Formula & Functional & Remark & Thermodynamic threshold (T = 0 K) [eV] \\
\hline
gas-phase dissociative electron attachment e⁻ + ReO2(NMe2) → ReO(NMe2)⁻ + O & PBE0-D3(BJ)//ωB97X-D3(BJ) & not checked against measurements & 5.97 \\
electron-induced dipolar dissociation of gaseous COS into O⁻ and CS⁺ & ωB97M-V//ωB97X-D3(BJ) & not checked against measurements & 16.97 \\